| Crystal | Symmetry | Theory | Result |
|---|---|---|---|
| Ni14GaAs | P4/mmm | r2SCAN meta-GGA | EFG tensor eigenvalue V_zz for Ga -0.16 ×10²¹ V/m²; asymmetry parameter η of the Ga EFG tensor 0.00; Ga quadrupolar coupling constant C_Q (absolute value) 0.675 MHz; highest Ga NQR frequency 0.337 MHz; EFG tensor eigenvalue V_zz for As 0.95 ×10²¹ V/m²; asymmetry parameter η of the As EFG tensor 0.00 |
| Gd2GeO4(CO3) | P-1 | r2SCAN meta-GGA | EFG tensor eigenvalue V_zz for Ge 5.57 ×10²¹ V/m²; asymmetry parameter η of the Ge EFG tensor 0.39; Ge quadrupolar coupling constant C_Q (absolute value) 26.4 MHz; highest Ge NQR frequency 4.34 MHz; EFG tensor eigenvalue V_zz for C 3.05 ×10²¹ V/m²; asymmetry parameter η of the C EFG tensor 0.11 |
| WCoB | Pnma | r2SCAN meta-GGA | EFG tensor eigenvalue V_zz for B -0.30 ×10²¹ V/m²; asymmetry parameter η of the B EFG tensor 0.39; B quadrupolar coupling constant C_Q (absolute value) 0.298 MHz; highest B NQR frequency 0.153 MHz |
| BaCaAs | I4/mmm | r2SCAN+rVV10 | EFG tensor eigenvalue V_zz for Ba -0.88 ×10²¹ V/m²; asymmetry parameter η of the Ba EFG tensor 0.00; Ba quadrupolar coupling constant C_Q (absolute value) 5.01 MHz; highest Ba NQR frequency 2.50 MHz; EFG tensor eigenvalue V_zz for Ca 0.49 ×10²¹ V/m²; asymmetry parameter η of the Ca EFG tensor 0.68 |
| ordered Mg1.5Zn0.5Pt | Cmmm | r2SCAN meta-GGA | EFG tensor eigenvalue V_zz for Zn 2.07 ×10²¹ V/m²; asymmetry parameter η of the Zn EFG tensor 0.17; Zn quadrupolar coupling constant C_Q (absolute value) 6.11 MHz; highest Zn NQR frequency 1.82 MHz |
| Rb2PbTh2Te6 | C2/m | r2SCAN+rVV10 | EFG tensor eigenvalue V_zz for Th 2.36 ×10²¹ V/m²; asymmetry parameter η of the Th EFG tensor 0.27; Th quadrupolar coupling constant C_Q (absolute value) 177 MHz; highest Th NQR frequency 52.5 MHz |
| Mg2Rh4In2B | I4/mmm | r2SCAN meta-GGA | EFG tensor eigenvalue V_zz for In -5.08 ×10²¹ V/m²; asymmetry parameter η of the In EFG tensor 0.00; In quadrupolar coupling constant C_Q (absolute value) 94.8 MHz; highest In NQR frequency 15.8 MHz; EFG tensor eigenvalue V_zz for B 1.86 ×10²¹ V/m²; asymmetry parameter η of the B EFG tensor 0.00 |
| CaRh3ZnGa | P-6m2 | r2SCAN meta-GGA | EFG tensor eigenvalue V_zz for Zn -7.56 ×10²¹ V/m²; asymmetry parameter η of the Zn EFG tensor 0.00; Zn quadrupolar coupling constant C_Q (absolute value) 22.3 MHz; highest Zn NQR frequency 6.69 MHz; EFG tensor eigenvalue V_zz for Ga -9.85 ×10²¹ V/m²; asymmetry parameter η of the Ga EFG tensor 0.00 |
| Rb2H2Cl3F | Fmm2 | r2SCAN meta-GGA | EFG tensor eigenvalue V_zz for Rb 3.36 ×10²¹ V/m²; asymmetry parameter η of the Rb EFG tensor 0.13; Rb quadrupolar coupling constant C_Q (absolute value) 10.9 MHz; highest Rb NQR frequency 5.44 MHz; EFG tensor eigenvalue V_zz for F 18.9 ×10²¹ V/m²; asymmetry parameter η of the F EFG tensor 0.01 |
| Y4As3P | Cmmm | r2SCAN meta-GGA | EFG tensor eigenvalue V_zz for P -0.11 ×10²¹ V/m²; asymmetry parameter η of the P EFG tensor 0.71 |
| ScRhZn11 | C2/m | r2SCAN meta-GGA | EFG tensor eigenvalue V_zz for Sc -1.53 ×10²¹ V/m²; asymmetry parameter η of the Sc EFG tensor 0.13; Sc quadrupolar coupling constant C_Q (absolute value) 8.14 MHz; highest Sc NQR frequency 1.74 MHz; EFG tensor eigenvalue V_zz for Rh -1.41 ×10²¹ V/m²; asymmetry parameter η of the Rh EFG tensor 0.27 |
| Sc2Al | P63/mmc | r2SCAN meta-GGA | EFG tensor eigenvalue V_zz for Al 0.81 ×10²¹ V/m²; asymmetry parameter η of the Al EFG tensor 0.00; Al quadrupolar coupling constant C_Q (absolute value) 2.86 MHz; highest Al NQR frequency 0.857 MHz |
| MgPd5Au6 | Cmmm | r2SCAN meta-GGA | EFG tensor eigenvalue V_zz for Mg 0.28 ×10²¹ V/m²; asymmetry parameter η of the Mg EFG tensor 0.69; Mg quadrupolar coupling constant C_Q (absolute value) 1.33 MHz; highest Mg NQR frequency 0.369 MHz |
| Y2PdZn | P4/mmm | r2SCAN meta-GGA | EFG tensor eigenvalue V_zz for Y 2.21 ×10²¹ V/m²; asymmetry parameter η of the Y EFG tensor 0.23; EFG tensor eigenvalue V_zz for Pd 2.54 ×10²¹ V/m²; asymmetry parameter η of the Pd EFG tensor 0.00; Pd quadrupolar coupling constant C_Q (absolute value) 40.6 MHz; highest Pd NQR frequency 12.2 MHz |
| LiTlNpSe3 | Cmcm | r2SCAN+rVV10 | EFG tensor eigenvalue V_zz for Li -0.067 ×10²¹ V/m²; asymmetry parameter η of the Li EFG tensor 0.46; Li quadrupolar coupling constant C_Q (absolute value) 0.065 MHz; highest Li NQR frequency 0.034 MHz; EFG tensor eigenvalue V_zz for Tl 4.13 ×10²¹ V/m²; asymmetry parameter η of the Tl EFG tensor 0.43 |
| Sr2Ga3 | Fdd2 | r2SCAN meta-GGA | EFG tensor eigenvalue V_zz for Sr 2.63 ×10²¹ V/m²; asymmetry parameter η of the Sr EFG tensor 0.53; Sr quadrupolar coupling constant C_Q (absolute value) 19.4 MHz; highest Sr NQR frequency 3.15 MHz |